Crystal & System & Theory & Remark & Log10 of the uptake rate on Cu(111) over that on Al2O3 (150 °C) \\
\hline
bare Cu(111) surface relative to amorphous Al$_{2}$O$_{3}$ with 7.2 OH nm⁻² & initial uptake of tetrakis(tert-butoxo)hafnium with no inhibitor, precursor at 10 Pa & transition-state theory on rev-vdW-DF2//r2SCAN+rVV10 (no better than guessing on published processes) & this method missed its lab check on sticking probabilities; first steps on ideal surfaces, not a film's selectivity; one patch of a glass that a learned potential made; the slab has a lower form; this approach missed its lab check on selectivity; uptake on Al2O3 is rough & -5.1 \\